We ran LAK + Landauer transport on N at the Σ3 (110) twist grain boundary in bcc W (interstitial, 1.17 solute atoms per nm²) (remark: the same calculation in r2SCAN missed its lab check on pure metals' clean boundaries; the functionals differ widely on the added resistance; may not be converged) and found that its impurity-induced excess boundary resistance (resistance × area) is -0.43 fΩ m², its ASR (area-specific resistance) is 1.64 fΩ m², its R̄ is 53.4 % and its Landauer conductance divided by cross-sectional area is 0.3255 ×10¹⁵ S/m².